{"formula": "SnSr2O2S2", "sg": "C2/m", "xc": "r2SCAN shifted to the HSE06 gap", "long-wavelength index of refraction": 2.16, "electronic part of the relative permittivity (ε_el)": 4.64, "refractive index at a wavelength of 589 nm": 2.23, "long-wavelength birefringence": 0.172, "birefringence Δn at 589 nm": 0.212, "Abbe's number": 20}